Computed values

Formula  Space group  Case  Theory  Electronic density of states near the Fermi level (within about 0.2 eV) [states/eV per atom]
Ta2NbWC2  P3m1  (11-20) surface, 4.6 Å film  PBEsol  0.766